Crystal & System & Theory & Remark & Core-level Cu 2p3/2 binding energy (from the Fermi level, calibrated to one measured line) [eV] & Core-level Cu 2p3/2 binding-energy shift (relative to the substrate's own line) [eV] \\
\hline
adsorbate-free Cu(100) & surface Cu atom (bonded to 8 Cu, and to F of the adsorbate; 0.1 Å above the adsorbate-free surface's top heavy atom; one of 6 alike) beside reacted SF6 (split into F3S (with no bond to the surface) and 3 × F (on Cu)), at a coverage of 0.99/nm² & PBEsol ΔSCF on r2SCAN+rVV10 geometries & its lab check passed, but had no case like this; other products may be lower & 932.21 & -0.60 \\